clean Co(0001), surface Co atom (bonded to 9 Co, and to N of the adsorbate; 0.2 Å above the adsorbate-free surface's top heavy atom; one of 2 alike) beside intact adsorbed N2O, coverage 1.19 per nm² by r2SCAN ΔSCF on r2SCAN+rVV10 geometries (remark: its calibration, in a metal, may not carry over; at best metastable, as a reacted form is lower; about the mean of a spin-split line) => Co 2p3/2 binding energy (referenced to the Fermi level, calibrated to one measured line) 778.35 eV
clean W(110), Co atom (bonded to 7 C, and to W of the surface) of intact adsorbed CoCp(CO)2, coverage 0.88 per nm² by r2SCAN ΔSCF on r2SCAN+rVV10 geometries (remark: its lab check passed, but had no case like this; its calibration, in a metal, may not carry over; at best metastable, as a reacted form is lower; less sure for a transition metal in a compound) => Co 2p3/2 binding energy (referenced to the Fermi level, calibrated to one measured line) 779.26 eV
adsorbate-free (111) surface of CoSi2 with Si/Co/Si as its top three atomic layers, surface Co atom (bonded to H and 7 Si, and to B of the adsorbate; 0.4 Å below the adsorbate-free surface's top heavy atom) beside intact adsorbed BH3, coverage 0.91 per nm² by r2SCAN ΔSCF on r2SCAN+rVV10 geometries (remark: its lab check passed, but had no case like this; its calibration, in a metal, may not carry over) => Co 2p3/2 binding energy (referenced to the Fermi level, calibrated to one measured line) 778.47 eV